| Crystal | Symmetry | Functional | Result |
|---|---|---|---|
| KTl2In3F12 | R-3m | r2SCAN | electrons per atom (filled shells, In 5s) 0.4; band centre from the valence band top (filled shells, In 5s) -5.35 eV; electrons per atom (filled shells, In 5p) 0.5; band centre from the valence band top (filled shells, In 5p) -3.57 eV; electrons per atom (filled shells, F 2p) 5.6; band centre from the valence band top (filled shells, F 2p) -2.48 eV |
| La4Sn2Bi | I-42d | r2SCAN | nearest neighbours (La–Sn) 3.24 Å; nearest neighbours (La–Bi) 3.30 Å |
| CoTeCl | C2/m | HSE06 | computed band gap 1.60 eV |
| Ca2P2S6 | P21/c | HSE06 | computed least direct gap 4.26 eV; computed band gap with spin-orbit coupling 4.22 eV |
| TlCuAsO4 | C2/c | r2SCAN | hole mass (at 8° from [101]) 3.4 m_e; hole mass (along b) 3.7 m_e; hole mass (at 26° from a) 9.1 m_e |
| NiPd3O6 | Cmmm | r²SCAN+U | volume 10.9 Å³ per atom |
| ZrCuAs2 | P4/nmm | r2SCAN | wavelength (dip in reflectance) 430 nm; reflectance (dip in reflectance) 45 % |
| Sc4Ni2PdAg | R-3m | r2SCAN | field gradient's asymmetry (Ag) 0.00 |
| CuAu5Zn4 | P4/mmm | r2SCAN | elastic constant (C11) 142 GPa; elastic constant (C12) 139 GPa; elastic constant (C13) 138 GPa; elastic constant (C33) 151 GPa; elastic constant (C44) 53.6 GPa; elastic constant (C66) 58.9 GPa |
| LuMo2O7F | P2/c | r2SCAN | mean Bader basin volume (Lu) 11.5 Å³; mean Bader basin volume (Mo) 9.4 Å³; mean Bader basin volume (O) 14.9 Å³; mean Bader basin volume (F) 16.8 Å³ |
| Nb3V4Sn2 | P-3m1 | r2SCAN | colour CIELAB (L*) 79; colour CIELAB (a*) -1; colour CIELAB (b*) -3; colour CIELAB (C*) 3 |
| PdC4N2H6Br2 | P2_1/c | r²SCAN+rVV10 | electron density of states mass 19 m_e; effective density of conduction states at 300 K 2.1e+21 per cm³; distance to the next conduction band 0.00 eV; hole mass 16 m_e; hole density of states mass 16 m_e; effective density of valence states at 300 K 1.6e+21 per cm³ |
| CaSc3Cu8 | P3m1 | r2SCAN | absorption of a small sphere in water (400 to 700 nm) 23 μm²/μm³; absorption of a small sphere in water (700 to 1350 nm) 5.0 μm²/μm³ |
| KVTeO5 | P2_1/c | r2SCAN | quadrupole coupling size (V) 4.16 MHz; highest NQR line (V) 0.796 MHz; field gradient Vzz (Te) -49.7 ×10²¹ V/m²; field gradient's asymmetry (Te) 0.38 |
| CaNiAs2O7 | P21/c | r²SCAN+U | electron effective mass 0.62 electron masses |
| GeH2I2 | C2/m | r²SCAN+rVV10 shifted to the HSE06 gap | refractive index at long wavelengths 2.44; electronic permittivity 5.97; refractive index at 589 nm 2.68; birefringence at long wavelengths 0.186; birefringence at 589 nm 0.287; Abbe number 7.3 |